Computed values

| Compound | Symmetry | Case | Functional | Minimum optical phonon frequency ω_min at the Γ point (imaginary modes negative) [cm-1] |
|---|---|---|---|---|
| HgZnTe2 | P3m1 | on the lattice of CdZnTe2 | LDA | 26.10 |